Simulation summary

compound & symmetry & case & method & result & expt. \\
\hline
LiVO2 & I41/amd & - & DFT (r2SCAN) & density of states within about 0.4 eV of the Fermi level 0.384 states/eV per atom; largest spin moment on one atom 1.707 μB & - \\
perovskite SrFeO3 & - & moments aligned ferromagnetically & DFT (r2SCAN) & density of states within about 0.4 eV of the Fermi level 0.155 states/eV per atom; spin polarisation near the Fermi level 19.56 %; largest spin moment on one atom 3.399 μB & SrFeO3 (perovskite, Pm-3m): ordered moment = 2.7 μB (for Fe, 77 K, helical spin structure) \\
tetragonal Cr3NaN & No. 115 & - & DFT (PBEsol) & density of states within about 0.4 eV of the Fermi level 0.813 states/eV per atom; largest spin moment on one atom 2.634 μB & - \\
ReAl6 & Cmcm & - & DFT (PBE) & density of states within about 0.4 eV of the Fermi level 0.248 states/eV per atom & - \\